First-principles data

alpha-quartz SiO2 (P3221, No. 154), lithium at an interstitial site adjacent to a hafnium substitutional on silicon, charge +1, atom: O with 1 Si at 1.63 Å, 1 Hf at 1.97 Å and 1 Li at 1.98 Å, 2.0 Å from the defect by r2SCAN ΔSCF (remark: such values missed their lab check) → core-level O 1s binding-energy shift (relative to the perfect crystal) 0.56 eV, initial-state part of the O 1s shift (relative to the perfect crystal) 1.10 eV, final-state (screening) part of the O 1s shift (relative to the perfect crystal) -0.54 eV
amorphous Ga-Zn-O with Ga:Zn = 1:5, O atom (of a hydroxyl; neighbours Zn at 2.01 Å (which has 4 O), Zn at 2.04 Å (4 O), Zn at 2.11 Å (4 O); H at 0.992 Å; 0.99 Å from the defect) at interstitial H (charge -1; as a hydroxyl; nearest metals Zn at 2.4 Å, Ga at 2.4 Å, Zn at 2.5 Å, Zn at 2.7 Å and Zn at 2.7 Å) by r2SCAN ΔSCF (remark: a learned potential made the glass; metals trap two of the electrons, and in HSE06 such forms are almost never as stable as charge +1; includes a lasting rearrangement of the glass; without the cell's charged background, about 0.2 eV higher per unit of positive charge) → core-level O 1s binding-energy shift (relative to its element's mean in the defect-free film) 0.65 eV
ZrO2/SiO2 on Si(001), O atom (bonded to 2 Si at 1.59 to 1.67 Å with an angle of 139°; 3.5 Å from the defect's centre; 0.8 Å into the amorphous SiO2 from the Si/SiO2 interface at the channel's lower face) at a Si dangling bond (backed by three Si) (charge -1; 0.4 Å into the Si from the Si/SiO2 interface at the channel's lower face) in a stack by HSE06 ΔSCF (remark: atoms' shifts narrowly missed their lab check; one small model of the interface) → core-level O 1s binding-energy shift (relative to the same atom without the defect) -0.49 eV
amorphous In-Ga-O with In:Ga = 1:1, O atom (neighbours Ga at 2.01 Å (which has 5 O), In at 2.16 Å (5 O), In at 2.24 Å (4 O), In at 2.34 Å (6 O); 2.62 Å from the defect) at an O vacancy (charge +2; the missing O was bonded to 2 In and 1 Ga; nearest metals In at 2.3 Å, In at 2.4 Å, Ga at 3.3 Å, In at 3.4 Å and In at 3.6 Å) by r2SCAN ΔSCF (remark: not checked against measurements; a learned potential made the glass; without the cell's charged background, about 0.2 eV higher per unit of positive charge) → core-level O 1s binding-energy shift (relative to its element's mean in the defect-free film) 0.82 eV
romarchite (SnO), missing tin atom adjacent to a fluorine substitutional on oxygen, charge -1, atom: O with 3 Sn at 2.10 to 2.12 Å, 2.4 Å from the defect by PBEsol ΔSCF on r2SCAN geometries (remark: such values missed their lab check) → core-level O 1s binding-energy shift (relative to the perfect crystal) -0.61 eV
InGaZnO4 in a low-density amorphous state at 5.53 g/cm³, O atom (neighbours Ga at 1.84 Å (which has 4 O), Zn at 2.04 Å (5 O), In at 2.15 Å (5 O), In at 2.50 Å (5 O); 2.38 Å from the defect) at an O vacancy with one H 4.3 Å away (charge +1; as H on metal; the missing O was bonded to 3 Ga and 1 Zn; the metals nearest to the vacant site are Ga at 2.1 Å, Zn at 2.2 Å, Ga at 2.4 Å, Ga at 2.5 Å and Ga at 3.1 Å) by LAK ΔSCF on r2SCAN geometries (remark: not checked against measurements; a learned potential made the glass; the structure isn't a minimum in HSE06; without the cell's charged background, about 0.2 eV higher per unit of positive charge) → core-level O 1s binding-energy shift (relative to its element's mean in the defect-free film) 0.38 eV
hydroxylated monoclinic HfO2(-111), with 2.3 terminal OH and 2.3 bridging OH per nm², O atom (in C8H20N2OTa; bonded to H and Ta, and to Hf of the surface) of the adsorbed product of the step O-Ta(NtBu)(NEt2)2* + H2O → O-Ta(NtBu)(NEt2)(OH)* + HNEt2 (earlier: Ta(NtBu)(NEt2)3 binds at O-H and loses NEt2 as HNEt2), coverage 0.76 per nm² by PBEsol ΔSCF on r2SCAN+rVV10 geometries (remark: not checked against measurements; the product may have lower forms) → core-level O 1s binding-energy shift (relative to O bonded to 2 H in gaseous H2O) -2.74 eV
amorphous In-Zn-O with In:Zn = 1:5, O atom (neighbours Zn at 1.93 Å (which has 4 O), Zn at 1.96 Å (4 O), Zn at 2.00 Å (4 O), In at 2.15 Å (5 O)), defect-free, quenched sample 3 by r2SCAN ΔSCF (remark: not checked against measurements; a learned potential made the glass) → core-level O 1s binding-energy shift (relative to its element's mean in the defect-free film) -0.07 eV
o-Hf0.5Zr0.5O2(100) on a-Al2O3, O atom (bonded to 3 Al at 1.78 to 1.83 Å; 2.6 Å from the defect's centre; 2.3 Å into the amorphous Al2O3 from the interface) at an O vacancy (charge 0; at the interface) in a stack by HSE06 ΔSCF (remark: atoms' shifts narrowly missed their lab check; one small model of the interface; the alloy is an ordered stand-in) → core-level O 1s binding-energy shift (relative to the same atom without the defect) -0.01 eV
OH-terminated bixbyite In2O3(111) with a bridging OH density of 3.4 nm⁻², O atom (in C2H3O2; bonded to C, and to In of the surface; accepting an H bond from O) of reacted acetic acid (split into C2H3O2 (on In) and H (on O)), coverage 0.56 per nm² by r2SCAN ΔSCF on r2SCAN+rVV10 geometries (remark: not checked against measurements; other products may be lower) → core-level O 1s binding-energy shift (relative to O bonded to C in gaseous AcOH) -1.80 eV, initial-state part of the O 1s shift (relative to O bonded to C in gaseous AcOH) 0.23 eV, final-state (screening) part of the O 1s shift (relative to O bonded to C in gaseous AcOH) -2.03 eV
amorphous mixed oxide of indium, gallium and zinc in the atomic proportions 4:1:1, O atom (of those within 4 Å) whose 1s level changes most at an O vacancy (charge 0) by HSE06 ΔSCF on r2SCAN geometries (remark: not checked against measurements; a learned potential made the glass; some sites may ionize in a larger cell; some sites aren't minima in HSE06; some sites include a lasting rearrangement of the glass) → core-level O 1s binding-energy shift (relative to its element's mean in the defect-free film, mean over 25 sites) 0.08 eV, core-level O 1s binding-energy shift (relative to its element's mean in the defect-free film, lowest of 25 sites) -0.84 eV, core-level O 1s binding-energy shift (relative to its element's mean in the defect-free film, highest of 25 sites) 1.28 eV, scatter (1σ) of the core-level O 1s binding-energy shift (over 25 sites) 0.51 eV, core-level O 1s binding-energy shift (relative to its element's mean in the defect-free film, mean over the 4 sites where it's bonded to 2 In and 1 Ga) 0.25 eV, core-level O 1s binding-energy shift (relative to its element's mean in the defect-free film, mean over the 3 sites where it's bonded to 2 In and 1 Zn) -0.49 eV
corundum (Al2O3), lanthanum substitutional on aluminum adjacent to a calcium substitutional on aluminum, charge -1, atom: O with 2 Al at 1.78 to 1.89 Å, 1 La at 2.12 Å and 1 Ca at 2.24 Å, 2.1 Å from the defect by PBEsol ΔSCF on r2SCAN geometries (remark: such values missed their lab check) → core-level O 1s binding-energy shift (relative to the perfect crystal) -1.55 eV